Computed values

LaCo$_2$B$_2$ (I4/mmm, #139); SG4; density of states within about 0.2 eV of the Fermi energy 0.431 states/eV per atom; polarization-averaged intraband plasma energy 3.915 eV; intraband plasma frequency ω$_p$ (E ∥ ab) 3.576 eV; c-axis Drude plasma frequency 4.518 eV; product of resistivity and electron mean free path, averaged over directions 13.81 10⁻¹⁶ Ω m²; product of resistivity and electron mean free path in the ab plane 16.12 10⁻¹⁶ Ω m²